Simulation summary

formula & case & theory & remark & activation free energy at 25 °C (largest rise from the reactants or any earlier minimum) [kJ/mol] \\
\hline
breaking by HF in the presence of H3O⁺, in water, of the Si-Si bond of an edge SiH2-Si on a ten-atom silicon cage capped with H (a (100)-face cluster model of silicon) & reactants plus 3 explicit H2O, preformed etchant complex conc. 1 M, associative mechanism, alt. to lowest path found & ωB97M-V/SMD//B3LYP-D4 & this method missed its lab check & 131.3 \\